Formula	Symmetry	Case	Method	Remark	Result	expt.
InAuSb2	P-4m2	-	SCAN	-	DOS near EF (about ±0.2 eV) 0.471 states/eV per atom; average vF 7.217 10⁵ m/s	-
Ti3MoN2	Imm2	-	GGA-PBEsol	-	DOS near EF (about ±0.2 eV) 0.697 states/eV per atom	-
awaruite (FeNi3)	-	-	GGA-PBEsol	-	DOS near EF (about ±0.2 eV) 0.758 states/eV per atom; degree of spin polarisation around EF -58.88 %; maximum site-projected spin moment 2.829 μ_B	ordered moment 3 μB (for Fe, ordered alloy, approximate value, neutron scattering)
bcc niobium	-	-	LDA	-	DOS near EF (about ±0.2 eV) 1.458 states/eV per atom; average vF 5.792 10⁵ m/s	-
body-centered cubic gold	-	-	r²SCAN	doubtful	DOS near EF (about ±0.2 eV) 0.272 states/eV per atom	-
Sn2ZnSe3	I4/mmm	on the lattice of Pb2ZnSe3	rev-vdW-DF2	doubtful	DOS near EF (about ±0.2 eV) 0.081 states/eV per atom	-
CoRh	Pm-3m, #221	-	LDA	-	DOS near EF (about ±0.2 eV) 2.065 states/eV per atom; average vF 2.606 10⁵ m/s; degree of spin polarisation around EF -30.51 %; maximum site-projected spin moment 1.623 μ_B; total energy with respect to the CuPt structure type 158.7 meV/atom	-
WTaS3Se	-	two-dimensional (2D) nanosheet, -1% uniaxial strain in its plane, at right angles to a shortest lattice vector	GGA-PBEsol	-	DOS near EF (about ±0.2 eV) 0.501 states/eV per atom; E_strain 1.188 meV/atom; uniaxial membrane stress (negative in compression) -1.180 N/m	-
BiAgLi2	F-43m, #216	+0.5% uniaxial strain along [001]	WC	-	DOS near EF (about ±0.2 eV) 0.066 states/eV per atom	-
ordered Hg0.5Cd0.5Se0.25Te0.75	Pmmm, #47	-	GGA-PBEsol	doubtful	DOS near EF (about ±0.2 eV) 0.431 states/eV per atom	-
ordered W0.5Mo0.5N	P-3m1, #164	-1.5% biaxial strain in the (0001) plane	GGA-PBE	-	DOS near EF (about ±0.2 eV) 0.451 states/eV per atom; average vF 7.266 10⁵ m/s; E_strain 9.953 meV/atom; ⟨σ∥⟩ (tension positive) -10.69 GPa	-
NbTa2HfSi4	Pmm2, #25	-	GGA-PBE	-	DOS near EF (about ±0.2 eV) 0.430 states/eV per atom	-
Nb3TaCN3	Pmm2, #25	+1% uniaxial strain along [001]	rVV10	-	DOS near EF (about ±0.2 eV) 0.379 states/eV per atom	-
rock-salt tantalum carbide	-	-	GGA-PBEsol	-	DOS near EF (about ±0.2 eV) 0.312 states/eV per atom; average vF 9.621 10⁵ m/s	-
InTi2C MAX phase	-	+2.25% uniaxial strain along [11-20], other dimensions held	GGA-PBE	-	DOS near EF (about ±0.2 eV) 0.315 states/eV per atom; E_strain 6.579 meV/atom; uniaxial tensile stress (negative in compression) 5.989 GPa	-
ordered Zr0.5Ti0.5GeSi	F222, #22	-0.75% biaxial strain in the (001) plane	GGA-PBE	-	DOS near EF (about ±0.2 eV) 0.362 states/eV per atom; E_strain 1.768 meV/atom; ⟨σ∥⟩ (tension positive) -2.151 GPa	-
RuZnP2	R3m, #160	-	GGA-PBEsol	-	DOS near EF (about ±0.2 eV) 0.701 states/eV per atom; average vF 3.870 10⁵ m/s	-
CdI2-type vanadium ditelluride	-	-	MS2	-	DOS near EF (about ±0.2 eV) 0.539 states/eV per atom; average vF 3.202 10⁵ m/s; degree of spin polarisation around EF 57.16 %; maximum site-projected spin moment 1.327 μ_B	-
Sc2Ta2GaAs	F222	+0.8% biaxial strain in the (010) plane	GGA-PBE	doubtful	DOS near EF (about ±0.2 eV) 0.382 states/eV per atom	-
nickeline (nickel arsenide)	P6_3/mmc, #194	+2.25% uniaxial strain along [11-20], other dimensions held	GGA-PBE	-	DOS near EF (about ±0.2 eV) 0.633 states/eV per atom; E_strain 4.167 meV/atom; uniaxial tensile stress (negative in compression) 4.034 GPa	-
PbGe	F-43m, #216	+1.5% biaxial strain in the (110) plane	GGA-PBE	-	DOS near EF (about ±0.2 eV) 0.206 states/eV per atom; average vF 7.585 10⁵ m/s; E_strain 3.280 meV/atom; ⟨σ∥⟩ (tension positive) 1.106 GPa	-
lutetium	P6_3/mmc, #194	-	GGA-PBEsol	-	DOS near EF (about ±0.2 eV) 1.590 states/eV per atom; average vF 3.323 10⁵ m/s	-
PbSr2GeO6	P4/mmm, #123	-	revPBE	doubtful	DOS near EF (about ±0.2 eV) 0.074 states/eV per atom	-
SnAuAg2	F-43m, #216	-	GGA-PBE	-	DOS near EF (about ±0.2 eV) 0.236 states/eV per atom; average vF 10.33 10⁵ m/s	-
copper(II) selenide	P6_3/mmc, #194	started as NiAs type	PW91	-	DOS near EF (about ±0.2 eV) 0.565 states/eV per atom; average vF 6.237 10⁵ m/s	-
NiCo2Fe3	P-3m1, #164	on the lattice of Fe3Co2Pd	GGA-PBEsol	-	DOS near EF (about ±0.2 eV) 1.251 states/eV per atom; degree of spin polarisation around EF -74.83 %; maximum site-projected spin moment 2.806 μ_B	-
AuCu3-type Pd3La	-	-1% biaxial strain in the (001) plane	LDA (VWN)	doubtful	DOS near EF (about ±0.2 eV) 0.237 states/eV per atom	-
BiPtDy	F-43m, #216	+2.4% biaxial strain in the (001) plane	GGA-PBEsol	-	DOS near EF (about ±0.2 eV) 2.879 states/eV per atom; average vF 0.530 10⁵ m/s; degree of spin polarisation around EF -92.89 %; maximum site-projected spin moment 4.688 μ_B; E_strain 7.352 meV/atom; ⟨σ∥⟩ (tension positive) 3.364 GPa	-
Cd4ZrCaSb4	P2/m, #10	-1.5% biaxial strain in the (001) plane, other dimensions held	GGA-PBE	doubtful	DOS near EF (about ±0.2 eV) 0.333 states/eV per atom	-
cubic LaTiO3	Pm-3m	at 4 GPa	LDA	-	DOS near EF (about ±0.2 eV) 0.332 states/eV per atom	-
ordered CdS0.25Se0.25Te0.5	Pmm2, #25	-	GGA-PBEsol	doubtful	DOS near EF (about ±0.2 eV) 0.246 states/eV per atom	-
indium phosphide	P-6m2, #187	-	r²SCAN	-	DOS near EF (about ±0.2 eV) 0.466 states/eV per atom; average vF 8.503 10⁵ m/s	-